Computed values

| formula | case | functional | remark | result |
|---|---|---|---|---|
| hydrogen-passivated Si(100)-2×1 surface with one H bonded to each dimer Si atom | reaction Si-H* + Ti(OMe)4 → Si-Ti(OMe)3* + MeOH (ligand exchange on a hydrogen-ended surface), calculated in a cell of 1.18 square nanometers | rev-vdW-DF2//r2SCAN+rVV10 | not checked against measurements | energy of adsorption of the unreacted species (exothermic taken as negative) -0.51 eV; energy of the separated products relative to the separated reactants 0.59 eV; reaction energy ΔE from non-interacting reactants to adsorbed products, desorption not included 0.01 eV; ΔE for desorption of the volatile product 0.58 eV |
| β-Si3N4(0001) with 6.0 NH2 and 6.0 NH per nm² | etch step (*N)SiF3 + COF2(g) → *N(COF) + SiF4(g) (COF2 breaking the last Si-N back bond; once the site has reacted with 2 HF; the site also has a dative bond), 1.50 nm² cell | rev-vdW-DF2//r2SCAN+rVV10 | not checked against measurements; the reference surface relaxed to a lower form | adsorption energy of the pre-reaction complex (negative if exothermic) -0.35 eV; ΔE_rxn (separated reactants → separated products, best site found) -1.11 eV |
| Ge(111) with every top Ge atom bearing a single H | etch step (*Ge)SiCl3 + Cl(g) → *Ge• + SiCl4(g) (Cl• breaking the last Si-Ge back bond, from the Si side), simulation cell with a 1.25 nm² cross-section parallel to the surface | RPBE//r2SCAN+rVV10 | not checked against measurements; the gas has taken charge in one state, which semilocal DFT tends to put too low; without the halogen atom's spin-orbit coupling | adsorption energy of the unreacted molecule (negative = exothermic) -0.37 eV |
| TiN(111) terminated by a full NH layer at the next N lattice sites | reaction N-H* + ZrCp(NMe2)3 → N-Zr(C5H5)(NMe2)2* + HNMe2 (first ligand exchange), cell cross-section 0.93 nm² parallel to the surface | RPBE//r2SCAN+rVV10 | not checked against measurements | precursor-state adsorption energy before reaction (negative = bound) 0.70 eV; overall reaction energy, from separated reactants to separated products 1.21 eV; product-complex energy relative to the separated reactants (products adsorbed, not yet desorbed) 3.17 eV |
| clean GaAs(110) | reaction Ga(CH3)3(g) → Ga(CH3)2* + CH3* (dissociative adsorption; Ga(CH3)2 goes to the Sb atom and CH3 to the Ga atom) at two bonded surface atoms (bare Ga and bare Sb), 1.35 nm² cell | rev-vdW-DF2//r2SCAN+rVV10 | not checked against measurements | precursor-state adsorption energy before reaction (negative = bound) -0.64 eV; reaction energy relative to the separated reactants -0.95 eV |
| α-cristobalite SiO2(101) with 4.9 Q3 silanols (single Si-OH) per nm² | reaction O-Mn(EtCp)* + HCOOH → O-Mn(O2CH)* + EtCpH (co-reactant's ligand exchange; following O-H* + Mn(EtCp)2 → O-Mn(EtCp)* + EtCpH; the grafted Mn is bonded to one O and one OH of the surface), cell cross-section 1.63 nm² parallel to the surface | HSE06-D3(BJ)//r2SCAN+rVV10 | not checked against measurements | precursor-state adsorption energy before reaction (negative = bound) -0.96 eV; overall reaction energy, from separated reactants to separated products -0.36 eV; product-complex energy relative to the separated reactants (products adsorbed, not yet desorbed) -1.24 eV; energy cost of desorbing the gaseous product from the surface 0.88 eV |
| hydroxylated α-Al2O3(0001), with 15.3 bridging OH per nm² | reaction O-H* + FeCp2 → O-Fe(C5H5)* + CpH (first ligand exchange), 1.37 nm² cell | rev-vdW-DF2//r2SCAN+rVV10 | not checked against measurements | precursor-state adsorption energy before reaction (negative = bound) -0.65 eV; overall reaction energy, from separated reactants to separated products 2.05 eV; reaction energy from separated reactants to separated products, best site found 1.65 eV; product-complex energy relative to the separated reactants (products adsorbed, not yet desorbed) 1.79 eV; energy cost of desorbing the gaseous product from the surface 0.26 eV |
| bare (001) surface of monoclinic WO3 | etch step F2(g) → F (on 1 O) + F (on 1 W) (F2 breaking its F-F bond), simulation cell with a 1.08 nm² cross-section parallel to the surface | HSE06-D3(BJ)//r2SCAN+rVV10 | not checked against measurements | adsorption energy of the unreacted molecule (negative = exothermic) -0.08 eV; reaction energy from the separated reactants to the product -0.95 eV |
| hydroxylated rutile SnO2(110) (4.7 terminal OH nm⁻², 4.7 bridging OH nm⁻²) | reaction O-SnCl3* + H2O → O-SnCl2(OH)* + HCl (co-reactant's ligand exchange; following O-H* + SnCl4 → O-SnCl3* + HCl; the grafted Sn is bonded to one O and one OH of the surface), cell cross-section 1.29 nm² parallel to the surface | ωB97M-V//r2SCAN+rVV10 | not checked against measurements; sensitive to the slab's thickness | precursor-state adsorption energy before reaction (negative = bound) -0.68 eV; overall reaction energy, from separated reactants to separated products 0.54 eV; reaction energy from separated reactants to separated products, best site found 0.34 eV; product-complex energy relative to the separated reactants (products adsorbed, not yet desorbed) 0.21 eV; energy cost of desorbing the gaseous product from the surface 0.33 eV |
| bare (001) surface of monoclinic HfO2 | etch step Br2(g) → Br (on 1 Hf and 1 O) + Br (on 2 Hf), with the surface's Hf-O formed, and Hf-O parted (Br2 breaking its Br-Br bond), simulation cell with a 1.06 nm² cross-section parallel to the surface | HSE06-D3(BJ)//r2SCAN+rVV10 | not checked against measurements; the surface is metastable, as it has a lower form | adsorption energy of the unreacted molecule (negative = exothermic) -1.61 eV; reaction energy from the separated reactants to the product -1.71 eV |
| MgCl2(10-14) | ligand transfer Cl* + CF3COOH → CF3COO* + HCl, which hands CF3COO to a top Mg atom (originally bonded to 5 Cl), 1.56 nm² cell | rev-vdW-DF2//r2SCAN+rVV10 | not checked against measurements | adsorption energy of the unreacted molecule (negative = exothermic) -0.92 eV; net reaction energy including product desorption, relative to the separated reactants -0.07 eV; final-state energy before desorption, relative to the separated reactants -0.39 eV; desorption energy of the gaseous reaction product 0.32 eV; energy of the separated products relative to the separated reactants, in the most stable surface configuration found -0.11 eV |
| hydroxylated β-Ga2O3(010), with 5.8 terminal OH and 5.8 bridging OH per nm² | reaction OH* + H2S → SH* + H2O (surface group's replacement), 1.37 nm² cell | RPBE//r2SCAN+rVV10 | not checked against measurements | precursor-state adsorption energy before reaction (negative = bound) 0.12 eV; overall reaction energy, from separated reactants to separated products -0.09 eV; product-complex energy relative to the separated reactants (products adsorbed, not yet desorbed) 0.12 eV; energy cost of desorbing the gaseous product from the surface -0.21 eV |
| otherwise H-covered InN(0001) | reaction SiH2(g) + NH2* → NH(SiH3)* (insertion in a surface bond) at a surface In atom, H on three top atoms in four, a neighbouring In bears H, 1.30 nm² cell | HSE06-D3(BJ)//r2SCAN+rVV10 | not checked against measurements; a structure isn't fully relaxed; the surface rearranged as it relaxed | precursor-state adsorption energy before reaction (negative = bound) -3.95 eV; reaction energy relative to the separated reactants -3.08 eV |
| NiCl2(10-14) surface | ligand transfer Cl* + Ga(CH3)3 → CH3* + GaCl(CH3)2, which hands CH3 to a top Ni atom (originally bonded to 5 Cl), simulation cell with a 1.44 nm² cross-section parallel to the surface | RPBE//r2SCAN+rVV10 | not checked against measurements | adsorption energy of the unreacted molecule (negative = exothermic) 0.41 eV; energy of the separated products relative to the separated reactants, in the most stable surface configuration found 0.74 eV |
| bare Pt(111) surface | reaction MoF6 → MoF5* + F* (dissociative adsorption), cell cross-section 1.07 nm² parallel to the surface | rev-vdW-DF2//r2SCAN+rVV10 | not checked against measurements; a structure isn't fully relaxed; its electronic state is in doubt | precursor-state adsorption energy before reaction (negative = bound) -0.38 eV |
| hydroxylated ZrO2(-111) of the monoclinic phase, with 4.5 bridging OH groups per nm² | reaction O-H* + Ta(NMe2)5 → O-Ta(NMe2)4* + HNMe2 (first ligand exchange), calculated in a cell of 1.33 square nanometers | r2SCAN+rVV10 | not checked against measurements; includes a rearrangement of the surface | energy of adsorption of the unreacted species (exothermic taken as negative) -1.51 eV |
| unpassivated IrO2(110) surface | etch step SF6(g) → 3 F (each on 1 Ir) + SF3 (on 1 O) (SF6 breaking its S-F bond), simulation cell with a 1.20 nm² cross-section parallel to the surface | RPBE//r2SCAN+rVV10 | not checked against measurements | adsorption energy of the unreacted molecule (negative = exothermic) 0.39 eV |
| unpassivated NiO(100) surface | etch step CH3F(g) → CH3 (on 1 Ni) + F (on 1 Ni) (CH3F breaking its C-F bond), simulation cell with a 1.38 nm² cross-section parallel to the surface | rev-vdW-DF2//r2SCAN+rVV10 | not checked against measurements; no Hubbard U | adsorption energy of the unreacted molecule (negative = exothermic) -0.33 eV; reaction energy from the separated reactants to the product -0.24 eV |
| clean c(4×4)α-reconstructed GaAs(001) surface | reaction PH2C(CH3)3(g) → PHC(CH3)3* + H* (dissociative adsorption; PHC(CH3)3 goes to the Ga atom and H to the As atom) at the two atoms of one dimer (bare Ga and bare As), dimer located midway along its block, lateral cell area 1.28 nm² | rev-vdW-DF2//r2SCAN+rVV10 | not checked against measurements | precursor-state adsorption energy before reaction (negative = bound) -1.11 eV; reaction energy relative to the separated reactants -0.49 eV |
| amorphous InGaZnO4 with 6.9 OH per nm² | reaction O-SiMe2(NMe2)* + H2O → O-SiMe2(OH)* + HNMe2 (co-reactant's ligand exchange; following O-H* + SiMe2(NMe2)2 → O-SiMe2(NMe2)* + HNMe2; the grafted Si is bonded to one O of the surface), 1.16 nm² cell | HSE06-D3(BJ)//r2SCAN+rVV10 | not checked against measurements; one patch of a glass that a learned potential made | energy of adsorption of the unreacted species (exothermic taken as negative) -0.65 eV; energy of the separated products relative to the separated reactants -0.34 eV; overall reaction energy at the most favourable site found (isolated reactants → isolated products) -0.40 eV |
| InF3(01-12) surface | ligand transfer F* + SiHCl(CH3)2 → H* + SiFCl(CH3)2, which hands H to a top In atom (originally bonded to 6 F), simulation cell with a 1.17 nm² cross-section parallel to the surface | r2SCAN+rVV10 | not checked against measurements | adsorption energy of the unreacted molecule (negative = exothermic) -0.44 eV |
| hydrogen-passivated (2×1) reconstruction of the germanium (001) surface, outside the reaction site | reaction BCl3(g) → BCl2* + Cl* (dissociative adsorption; BCl2 goes to the Ge atom and Cl to the Sn atom) at the two atoms of one dimer (bare Ge and bare Sn), cell cross-section 2.56 nm² parallel to the surface | r2SCAN+rVV10 | not checked against measurements | precursor-state adsorption energy before reaction (negative = bound) -0.73 eV; reaction energy relative to the separated reactants -1.48 eV |
| bare Co(0001) | reaction Ni(CO)4 → Ni(CO)3* + CO* (dissociative adsorption), 0.84 nm² cell | rev-vdW-DF2//r2SCAN+rVV10 | not checked against measurements | precursor-state adsorption energy before reaction (negative = bound) -2.89 eV; reaction energy relative to the separated reactants -3.16 eV |
| otherwise clean InAs(110) | reaction AsH3(g) + CH3* → AsH2* + CH4(g) (exchange with a surface group; the molecule's H atom bonds to the surface group's C atom, and the rest of the molecule stays on the surface) at a surface In atom, a neighbouring As bears H, 1.57 nm² cell | HSE06-D3(BJ)//r2SCAN+rVV10 | not checked against measurements | precursor-state adsorption energy before reaction (negative = bound) -0.82 eV; overall reaction energy, from separated reactants to separated products -1.25 eV; product-complex energy relative to the separated reactants (products adsorbed, not yet desorbed) -1.53 eV; energy cost of desorbing the gaseous product from the surface 0.28 eV |